CrNi₇ in Fm3̄m, #225 was studied in r2SCAN meta-GGA, where its net moment equals 0.9 μB per atom.

Sc₃Ni₂Ir in P3̄m1, #164 was studied in r2SCAN meta-GGA, where its net moment equals 0.0 μB per atom.

Within r²SCAN+U+rVV10, CeNiBr₆ in P3̄1m, #162 is found to have a net moment of 0.0 μB per atom.

Li₃MnSiO₄(CO₃) in P2₁/m, #11 was studied in r²SCAN+U, where its net moment equals 0.0 μB per atom.

Within r2SCAN meta-GGA, CrCoRh₄Ga₂ in P4/mmm, #123 is found to have a net moment of 0.6 μB per atom.

Within r2SCAN meta-GGA, Sc2Mn12P7 in P-6 is found to have a net moment of 0.0 μB per atom.

Within r2SCAN meta-GGA, FePtAl₂ in P4/mmm, #123 is found to have a net moment of 0.5 μB per atom.

Within r²SCAN+U, NaAc₃Co₂O₉ in P321, #150 is found to have a net moment of 0.0 μB per atom.